Simulation summary

When La6Al7 (R-3m) is calculated with PET-OMAD-S (machine-learned potential), the formation energy is -0.38 eV/atom.
We ran vdW-DF on tetragonal LaScRhSi$_2$ (lanthanum scandium rhodium silicide) (I$\bar{4}$m2, #119) (remark: doubtful: it includes the strain energy of another functional's geometry) and found that its formation energy is -0.85 eV/atom.
When rhombohedral intermetallic Mg$_3$Rh$_3$In (R$\bar{3}$m, #166) is calculated with MACE-MPA-0 (machine-learned potential), the formation energy is -0.50 eV/atom.
When a 2D sheet of trigonal GaAlSeS (P3m1, #156) (number of layers: 1) is calculated with r²SCAN+D3(BJ), the formation energy is -0.82 eV/atom.
When orthorhombic Ba$_3$Mg$_6$Pt$_3$AgAu$_2$ (Fmm2, #42) is calculated with hybrid DFT (HSE06), the formation energy is -0.65 eV/atom.
When TaCoCuAl (P4mm) is calculated with MACE-MPA-0 (machine-learned potential), the formation energy is -0.27 eV/atom.
When orthorhombic HfGe$_6$C$_7$ (Imm2, #44) is calculated with DFT (r2SCAN), the formation energy is 0.27 eV/atom.
We ran RPA@PBEsol on cubic intermetallic V$_4$Co$_3$Os (Im$\bar{3}$m, #229) (remark: doubtful: it includes the strain energy of another functional's geometry) and found that its formation energy is -0.14 eV/atom.
We ran MACE-MPA-0 (machine-learned potential) on Rb2ZrCl4Br2 (I4/m) and found that its formation energy is -1.99 eV/atom.
When tetragonal intermetallic V$_4$Mo$_5$ (I4/mmm, #139) is calculated with hybrid DFT (HSE06) (remark: doubtful: it includes the strain energy of another functional's geometry), the formation energy is -0.13 eV/atom.
We ran MACE-MPA-0 (machine-learned potential) on rhombohedral SnGe$_4$Se$_2$Te$_3$ (R3m, #160) and found that its formation energy is -0.18 eV/atom.
When monoclinic K$_2$BaCd$_2$Te$_4$ (potassium barium cadmium telluride) (C2/m, #12) is calculated with PBEsol+D3(BJ) (remark: doubtful: it includes the strain energy of another functional's geometry), the formation energy is -0.93 eV/atom.
When monoclinic Sc$_6$Sb$_3$AsSe$_2$ (C2/m, #12) is calculated with hybrid DFT (HSE06) (remark: doubtful: it includes the strain energy of another functional's geometry), the formation energy is -1.43 eV/atom.
When orthorhombic Zn$_8$N$_4$HF$_3$ (C222, #21) is calculated with MS1, the formation energy is -0.43 eV/atom.
When AuIn8 (I4/mmm) is calculated with r²SCAN+SOC (remark: doubtful: it includes the strain energy of another functional's geometry), the formation energy is -0.01 eV/atom.
When hexagonal RbScTe$_2$ (rubidium scandium telluride) (P6$_3$/mmc, #194) is calculated with MACE-MPA-0+D3(BJ) (machine-learned potential), the formation energy is -1.26 eV/atom.
When tetragonal TiIrO$_4$ (titanium iridium oxide) (I4$_1$md, #109) is calculated with MACE-MPA-0 (machine-learned potential), the formation energy is -1.99 eV/atom.
When tetragonal intermetallic Ru$_4$CoAl$_5$ (P4/mmm, #123) is calculated with PET-OMat-S (machine-learned potential), the formation energy is -0.62 eV/atom.
When orthorhombic intermetallic AgAu$_2$Sn (Cmc2$_1$, #36) is calculated with hybrid DFT (HSE06), the formation energy is -0.01 eV/atom.
When S1 Sb2 Se1 Te1 (C2/m, no. 12) is calculated with TM (remark: doubtful: it includes the strain energy of another functional's geometry), the formation energy is -0.24 eV/atom.
We ran hybrid DFT (HSE06) on tetragonal intermetallic Zr$_2$TiNi (P4mm, #99) (remark: doubtful: it includes the strain energy of another functional's geometry) and found that its formation energy is -0.13 eV/atom.
We ran DFT (r2SCAN) on orthorhombic AgHg$_2$GaSe$_4$ (silver mercury gallium selenide) (Ama2, #40) and found that its formation energy is -0.38 eV/atom.
We ran PET-OMat-S (machine-learned potential) on tetragonal intermetallic Fe$_4$CoGa (P4/mmm, #123) and found that its formation energy is -0.05 eV/atom.
We ran SevenNet-l3i5 (machine-learned potential) on trigonal ordered Zr$_{0.25}$Ti$_{1.75}$O (P3m1, #156) and found that its formation energy is -1.82 eV/atom.